| compound | space group | method | remark | ΔH$_{mix}$ relative to AlSeH (P1) and AlSH (P1) [meV atom⁻¹] |
|---|---|---|---|---|
| Al$_2$SeSH$_2$ | P1, No. 1 | rVV10 | doubtful: the cell and its end members may not have kept one structure | 2.798 |
| Al$_4$Se$_3$SH$_4$ | P1, No. 1 | rVV10 | doubtful: the cell and its end members may not have kept one structure | 3.588 |